| formula | symmetry | case | theory | remark | lowest principal value of the saddle's elastic dipole less the ground state's orientation average (positive if it expands the crystal) [eV] | middle principal value of the saddle's elastic dipole less the ground state's orientation average (positive if it expands the crystal) [eV] | highest principal value of the saddle's elastic dipole less the ground state's orientation average (positive if it expands the crystal) [eV] |
|---|---|---|---|---|---|---|---|
| orthorhombic NiSi | Pnma | vacancy-assisted diffusion of substitutional niobium on nickel sites, path: the lowest for long-range travel along one line | DFT-PBEsol | a rival form or path lies close; not checked against measurements | -3.9 | 0.0 | 17.1 |
| 4H-SiC | P6₃mc | nickel hopping between interstitial positions, path: the lowest for long-range travel within one plane, charge 0 | DFT-r2SCAN | not checked against measurements | -0.1 | 7.8 | 13.5 |
| diamond cubic Si | Fd-3m | helium hopping between interstitial positions, path: the lowest for long-range travel, charge 0 | DFT-PBEsol | the same calculation in r2SCAN missed its lab check | -2.7 | 3.0 | 3.0 |
| β-Si₃N₄ | - | phosphorus hopping between interstitial positions, path: the lowest for long-range travel along one line, charge +1 | DFT-PBEsol | a rival form or path lies close; not checked against measurements | -3.1 | -2.7 | 0.9 |
| m-HfO₂ | - | calcium hopping between interstitial positions, path: the lowest for long-range travel within one plane, charge +2 | DFT-r2SCAN | a rival form or path lies close; not checked against measurements | 5.8 | 11.2 | 12.6 |
| hexagonal GeO₂ | - | arsenic hopping between interstitial positions, path: the lowest for long-range travel along one line, charge +3 | DFT-HSE06 | a rival form or path lies close; not checked against measurements | -3.1 | -0.8 | 1.3 |
| alpha-quartz SiO2 | P3221 | Zn migration by the interstitial mechanism, path: the lowest for long-range travel along one line, charge 0 | DFT-r2SCAN | a rival form or path lies close; not checked against measurements | -2.0 | 1.7 | 5.1 |
| Ni | Fm-3m | H migration by the interstitial mechanism, path: the lowest for long-range travel | DFT-PBEsol | the same calculation in RPBE missed its lab check | -0.9 | 2.7 | 2.7 |
| w-AlN | - | vacancy-assisted diffusion of substitutional gallium on aluminum sites, path: the lowest for long-range travel within one plane, charge -3 | DFT-HSE06 | a rival form or path lies close; not checked against measurements | -14.2 | -1.8 | 4.1 |
| α-Al₂O₃ | - | helium hopping between interstitial positions, path: the lowest for long-range travel, charge 0 | DFT-HSE06 | not checked against measurements | -1.7 | 4.9 | 10.0 |
| monoclinic Ga₂O₃ | - | bromine hopping between interstitial positions, path: the lowest for long-range travel along one line, charge +1 | DFT-r2SCAN | not checked against measurements | -9.8 | -5.2 | 3.6 |
| hexagonal La2O3 | P-3m1 | Ni migration by the interstitial mechanism, path: the lowest for long-range travel within one plane, charge 0 | DFT-r2SCAN | not checked against measurements | -9.0 | -7.1 | 1.2 |
| Mo | Im-3m | vacancy-assisted diffusion of substitutional manganese on molybdenum sites, path: the lowest for long-range travel | RPBE | a rival form or path lies close; a doubtful electronic state; the same calculation in PBEsol missed its lab check | -5.1 | 0.3 | 1.1 |
| bixbyite In₂O₃ | - | calcium hopping between interstitial positions, path: the lowest for long-range travel, charge +2 | DFT-PBEsol | not checked against measurements | -3.0 | 6.5 | 14.2 |
| HfSiO₄ | I4₁/amd | lanthanum hopping between interstitial positions, path: the lowest for long-range travel along one line, charge +3 | DFT-PBEsol | not checked against measurements | -24.0 | 10.8 | 20.0 |
| ordered Hf₀.₅Zr₀.₅O₂ | Pc | platinum hopping between interstitial positions, an ordered alloy, path: the lowest for long-range travel along one line, charge 0 | DFT-PBEsol | a rival form or path lies close; not checked against measurements | -12.3 | -1.0 | 13.4 |
| theta-TaN | P-6m2 | vacancy-assisted diffusion of substitutional oxygen on nitrogen sites, path: the lowest for long-range travel within one plane | DFT-PBEsol | a rival form or path lies close; not checked against measurements | -0.6 | 4.2 | 12.3 |
| rock-salt MgO | - | nitrogen hopping between interstitial positions, path: the lowest for long-range travel, charge -1 | DFT-PBEsol | a rival form or path lies close; not checked against measurements | -6.9 | 0.6 | 10.4 |
| BN | F-43m | vacancy-assisted diffusion of substitutional indium on boron sites, path: the lowest for long-range travel, charge -3 | DFT-HSE06 | a rival form or path lies close; not checked against measurements | -12.5 | -2.9 | 17.5 |
| Rh | Fm-3m | vacancy-assisted diffusion of substitutional platinum on rhodium sites, path: the lowest for long-range travel | DFT-r2SCAN | a rival form or path lies close; the same calculation in PBEsol missed its lab check | -0.7 | 2.7 | 13.8 |
| zinc-blende SiGe | F-43m | C migration by the interstitial mechanism, an ordered alloy, path: the lowest for long-range travel, charge 0 | DFT-r2SCAN | not checked against measurements | -10.3 | -0.4 | 6.0 |
| rock-salt TiN | - | carbon hopping between interstitial positions, path: the lowest for long-range travel | DFT-r2SCAN | not checked against measurements | -14.7 | -3.5 | 8.8 |
| wurtzite GaN | - | vacancy-assisted diffusion of substitutional magnesium on gallium sites, path: the lowest for long-range travel within one plane, charge -4 | DFT-r2SCAN | the pair may not be bound; a rival form or path lies close; not checked against measurements | -11.5 | -2.9 | 5.5 |
| wurtzite BeO | - | chlorine hopping between interstitial positions, path: the lowest for long-range travel, charge -1 | DFT-HSE06 | a rival form or path lies close; not checked against measurements | -7.0 | -3.3 | 14.3 |
| fluorite CaF₂ | - | vacancy-assisted diffusion of substitutional chlorine on fluorine sites, path: the lowest for long-range travel, charge +1 | DFT-PBEsol | not checked against measurements | -0.8 | 0.9 | 6.2 |
| monoclinic ZrO₂ | P2₁/c | gallium hopping between interstitial positions, path: the lowest for long-range travel along one line, charge +1 | DFT-HSE06 | a rival form or path lies close; not checked against measurements | -0.3 | 14.0 | 19.1 |
| fluorite-type CoSi₂ | - | vacancy-assisted diffusion of substitutional ruthenium on cobalt sites, path: the lowest for long-range travel | RPBE | a rival form or path lies close; not checked against measurements | -0.9 | 8.3 | 11.8 |
| bcc Ta | - | tantalum vacancy migration, path: a nearest-neighbour hop | DFT-PBEsol | this method missed its lab check | -4.1 | 2.8 | 2.8 |
| cubic GaP | - | lithium hopping between interstitial positions, path: the lowest for long-range travel, charge +1 | DFT-PBEsol | not checked against measurements | -0.9 | 2.1 | 2.1 |
| cubic BAs | F-43m | Li migration by the interstitial mechanism, path: the lowest for long-range travel, charge +1 | DFT-PBEsol | not checked against measurements | -2.1 | 4.5 | 4.5 |
| CuAu-I ordered In₀.₅Ga₀.₅As | P-4m2 | silicon hopping between interstitial positions, an ordered alloy, path: the lowest for long-range travel within one plane, charge +2 | DFT-HSE06 | a rival form or path lies close; not checked against measurements | -3.7 | -1.6 | 12.1 |
| C | Fd-3m | Cl migration by the interstitial mechanism, path: the lowest for long-range travel, charge -1 | DFT-r2SCAN | a change of spin could lower the barrier; this method missed its lab check | -19.6 | 14.2 | 16.6 |